DFT results

PBEsol run on 4H-SiC (P63mc), Pd on C's site, 4H polytype, hexagonal (h) C site, neutral (remark: from a small supercell, whose images affect the defect strongly) finished: distance from Pd to Si (the 4 nearest Si) = 2.26 Å, stretching force constant between Pd and Si (the 4 nearest Si) = 11.0 eV/Å²